At the rigid-ion Morse (force field) level, Sn2GeSiO8 (space group P2/m) (+3% biaxial strain in the (001) plane) shows a volume of 10.7 Å³ per atom.